Calculated properties

## rhombohedral BaNb₂V₂O₁₁ [#166]
r2SCAN results
D_calc: 3.96 g/cm³
formation energy with respect to competing phases: -19 meV per atom
atomization energy per atom: 6.35 eV per atom